r²SCAN+rVV10 gives adsorption structure of TiCl4 on bare, non-hydroxylated α-Al2O3(1-102) (coverage 0.82 per nm², intact) a net Bader charge on the adsorbate of -0.46 e and a vacuum level shift on adsorption of 0.95 eV.
rev-vdW-DF2 gives CCCCC adsorbed on Mo(321) a net Bader charge on the adsorbate of -3.15 e, a work function change on adsorption (one adsorbate per 1.11 nm²) of 0.22 eV and a highest harmonic wavenumber of the adsorbate of 1103 cm-1.
r²SCAN+rVV10 gives SiMe2(NMe2)2 adsorbed on α-cristobalite SiO2(101) with 2.4 OSiMe3 and 2.4 OH per nm² (coverage 0.61 per nm², intact) (remark: one of several forms of this termination) a net Bader charge on the adsorbate of 0.07 e and a vacuum level shift on adsorption of -0.19 eV.
rev-vdW-DF2 gives atomic Ni adsorbed on Al/Ni-terminated NiAl(110) precovered with 7.5 Al(CH3) per nm² (0.94 nm² cell) a net Bader charge on the adsorbate of -2.56 e, a work function change on adsorption of 0.22 eV and a highest harmonic wavenumber of the adsorbate of 229 cm-1.
r²SCAN+rVV10 predicts that RuCp2 adsorbed on Si0.5Ge0.5(100), with OH on each dimer's Si and H on its Ge, on alternate sides of the row (coverage 0.82 per nm², intact) (remark: one random arrangement of the alloy) has a net Bader charge on the adsorbate of 0.05 e and a vacuum level shift on adsorption of -0.56 eV.
r²SCAN+rVV10 predicts that CF2 adsorbed on bare CoSi2(111), ending in a Si-Co-Si trilayer (coverage 0.91 per nm², intact) (remark: at best metastable, as a reacted form is lower in r2SCAN+rVV10) has a net Bader charge on the adsorbate of -0.82 e and a work function change on adsorption of 0.10 eV.
rev-vdW-DF2 predicts that adsorbed O3 on Rh(111) with preadsorbed O at 9.9 atoms/nm² (1.01 nm² cell) (remark: the layer rearranges into a higher form than its reference, and a lower one may exist; it may split as it lands; the search may have missed a lower arrangement of the layer) has a net Bader charge on the adsorbate of -0.64 e, a work function change on adsorption of 0.22 eV and a highest harmonic wavenumber of the adsorbate of 794 cm-1.
r²SCAN+rVV10 gives CF2 on fluorinated cubic bixbyite In2O3(111) with F_br at 3.4 nm⁻² (coverage 0.56 per nm², intact) (remark: electrons probably enter the slab's conduction band, so it's sensitive to the cell and method; at best metastable, as a reacted form is lower in r2SCAN+rVV10; a bond of the surface opens) a net Bader charge on the adsorbate of 1.01 e and a vacuum level shift on adsorption of -0.17 eV.